Calculated properties

With GGA-PBEsol, we obtain for Ti5RuFe4 (No. 123) (remark: without LO-TO splitting) a top optical phonon of 383 cm-1.

With r2SCAN meta-GGA, we obtain for the point defect Co_Pt (next to 6 Zn) in La2Pt5Zn5 (No. 47) (on 1 of 10 sublattice sites) a lattice constant a of 4.245 Å, a lattice constant b of 5.332 Å, a lattice constant c of 9.495 Å, a mean distance from the doped site to its 6 nearest neighbours of 2.585 Å and a change in volume per atom of -1.389 %.